Calculated properties

When defect complex of Ti_Ga and H near the interface of amorphous Al2O3 on amorphous InGa3Zn2O8 (at a depth of 2.2 Å in amorphous InGa3Zn2O8 from interface 1) is calculated with r2SCAN (remark: one site in one model; not checked against measurements), the H dissociation energy to interstitial H 5.5 Å into a-InGa3Zn2O8, EF at the VBM of a-InGa3Zn2O8 is -0.32 eV, the hydrogen binding energy with respect to interstitial H 5.5 Å into amorphous InGa3Zn2O8 (positive = bound), Fermi level in the middle of the amorphous InGa3Zn2O8 band gap is -0.32 eV and the energy to release H to an interstitial site 5.5 Å into amorphous InGa3Zn2O8, Fermi level at the CBM of amorphous InGa3Zn2O8 is -0.32 eV.